Calculated properties

r²SCAN+rVV10 shifted to the HSE06 gap gives Ca3Cu2O4I2 in I4/mmm a theoretical E_onset − Eg of 0.42 eV, a direct absorption onset at α = 10 μm⁻¹ of 2.67 eV, an α_dir(589 nm) of 0.00 per μm and a theoretical maximum power conversion efficiency of a 0.5 μm thick solar cell from direct absorption of 11.1 %.
r²SCAN+rVV10 shifted to the HSE06 gap predicts that orthorhombic AsKSr in Pnma, no. 62 has a theoretical E_onset − Eg of 0.20 eV, a direct absorption onset at α = 10 μm⁻¹ of 2.90 eV, an α_dir(589 nm) of 0.45 per μm and a theoretical maximum power conversion efficiency of a 0.5 μm thick solar cell from direct absorption of 17.2 %.
r²SCAN+rVV10 shifted to the HSE06 gap predicts that Ag6TaNbS8 in P-4m2 has a theoretical E_onset − Eg of 0.34 eV, a direct absorption onset at α = 10 μm⁻¹ of 3.36 eV, an α_dir(589 nm) of 0.00 per μm and a theoretical maximum power conversion efficiency of a 0.5 μm thick solar cell from direct absorption of 5.5 %.
r²SCAN shifted to the HSE06 gap predicts that orthorhombic ordered Hg0.25Zn0.75S in Pmn21, no. 31 has a theoretical E_onset − Eg of 0.06 eV, a direct absorption onset at α = 10 μm⁻¹ of 3.63 eV, an α_dir(589 nm) of 0.00 per μm and a theoretical maximum power conversion efficiency of a 0.5 μm thick solar cell from direct absorption of 12.7 %.
r²SCAN+rVV10 shifted to the HSE06 gap gives orthorhombic LuPrSe3 in Cmcm, no. 63 (remark: 4f levels left out) a theoretical E_onset − Eg of 1.06 eV, a direct absorption onset at α = 10 μm⁻¹ of 2.92 eV, an α_dir(589 nm) of 0.54 per μm and a theoretical maximum power conversion efficiency of a 0.5 μm thick solar cell from direct absorption of 9.1 %.
r²SCAN+rVV10 shifted to the HSE06 gap gives tetragonal BiCa2NSr in P4/mmm, no. 123 a theoretical E_onset − Eg of 0.04 eV, a direct absorption onset at α = 10 μm⁻¹ of 2.19 eV, an α_dir(589 nm) of 8.3 per μm and a theoretical maximum power conversion efficiency of a 0.5 μm thick solar cell from direct absorption of 25.6 %.
r²SCAN+rVV10 shifted to the HSE06 gap gives BaSe2 in I41/amd a theoretical E_onset − Eg of 0.58 eV, a direct absorption onset at α = 10 μm⁻¹ of 3.00 eV, an α_dir(589 nm) of 0.86 per μm and a theoretical maximum power conversion efficiency of a 0.5 μm thick solar cell from direct absorption of 13.4 %.
r²SCAN+rVV10 shifted to the HSE06 gap predicts that hexagonal Cs6S4Ti in P63mc, no. 186 has a theoretical E_onset − Eg of 0.00 eV, a direct absorption onset at α = 10 μm⁻¹ of 0.79 eV, an α_dir(589 nm) of 6.1 per μm and a theoretical maximum power conversion efficiency of a 0.5 μm thick solar cell from direct absorption of 24.6 %.